DFT results

We ran PET-OMAD-S (machine-learned potential) on the (001) surface of LiCaBi in Pnma (12.6 Å film) and found that its surface energy is 0.7 J/m2. We ran DFT (LDA) on a (101̄0) slab of intermetallic RhCo₂NiAl₄ in No. 166 (3.5 Å thin film) (remark: doubtful: it includes the strain energy of another functional's geometry) and found that its surface energy is 2.7 J/m2.